Computed values

Compound & Space group & System & Functional & Remark & Result \\
\hline
Nb2 S4 Sb3 & P2$_{1}$/m & - & r2SCAN+D4 & - & ρ$_{calc}$ 5.50 g/cm^3; formation energy ΔE$_{cp}$ relative to the most competing phases 39 meV/atom; total DOS at the Fermi energy 0.33 per eV per atom \\
Ba3 Ca3 Li8 N12 Si4 & C2/m & - & DD-r2SCANH with spin-orbit coupling & - & calculated E$_{gap}$ 2.18 eV \\
F2 In2 O4 Si1 & Pnma & - & r2SCAN & - & K$_{0}$ 146 GPa \\
RbGa3O5 & Pmma & (110) surface & r2SCAN & may be polar & surface energy σ 1.12 J/m² \\
Sc4Pt3Sn & P4/mmm & (100) surface & RPBE & - & ΔE$_{ads}$ of undissociated N$_{2}$ at the RPBE level -0.26 eV \\
TaNi2Te3 & P21/m & - & PBEsol & - & enthalpy of formation -0.36 eV atom⁻¹ \\
C1 Hf3 N1 Tl2 & P2$_{1}$/m & - & r2SCAN & - & magnetization M 0.00 μB per atom \\
Fe3 Ga1 Ir2 & Immm & - & r2SCAN & - & K$_{0}$ 215 GPa \\
Ga1 Mn3 N1 (310) & Pm-3m & - & r2SCAN & - & surface energy σ 1.34 J/m² \\
Ge4 La1 Ni6 & P-6m2 & - & r2SCAN & - & enthalpy of formation -0.43 eV atom⁻¹ \\
Ba1 La1 Pd2 & P2$_{1}$/m & - & r2SCAN & - & shear modulus of elasticity 15 GPa; Young's modulus E 40 GPa \\
O2 V1 & P4/nmm & - & r2SCAN & - & highest magnetic moment on any atom 0.66 μB; J$_{s}$ 0.00 T; ferromagnetic stabilization energy relative to the lowest competing magnetic order -43.1 meV per magnetic atom \\
Li4GaAl3Te4Se4 & P1 & - & HSE06+D3 & - & calculated lowest direct bandgap 3.20 eV; calculated band gap with SOC 2.81 eV; ρ$_{calc}$ 4.20 g/cm^3; formation energy ΔE$_{cp}$ relative to the most competing phases 24 meV/atom \\
Be2 Co3 Ni1 Si2 & Pn-3m & - & r2SCAN & the magnetic order is undecided & magnetization M 0.16 μB per atom \\
Ni9 O10 & P-1 & - & r2SCAN+U & - & K$_{0}$ 189 GPa \\
Pb7PdAl16Se16S16 & C2 & - & HSEsol & - & calculated E$_{gap}$ 2.08 eV \\
Fe4AlB4 & Immm & - & r2SCAN & - & shear modulus of elasticity 163 GPa; Young's modulus E 396 GPa \\
CoNiZn & P-3m1 & - & r2SCAN & - & K$_{0}$ 164 GPa \\
Al1 Pt2 Sr2 & Ibam & - & r2SCAN & - & magnetization M 0.00 μB per atom \\
Ca2 Cl2 Ni1 & P-3m1 & - & r2SCAN+rVV10 & - & ρ$_{calc}$ 2.76 g/cm^3; atomization energy per atom 3.79 eV atom⁻¹ \\
Au1 K1 & Pm-3m & - & r2SCAN+rVV10 & - & enthalpy of formation -0.24 eV atom⁻¹ \\
LuCuMg2W4O16 & P2/c & (010) surface, slab: large & the study of adsorption in HSE06+D4 (starting from r2SCAN's structures) & - & HSE06-D4 adsorption energy of CO -0.41 eV \\
Pb12Ti11TcO35F & P1 & - & r2SCAN & - & shear modulus of elasticity 45 GPa; Young's modulus E 112 GPa \\
Ge1 Ir2 Ru1 Si1 Ti2 (021) & Cc & - & r2SCAN & may be polar & surface energy σ 2.26 J/m² \\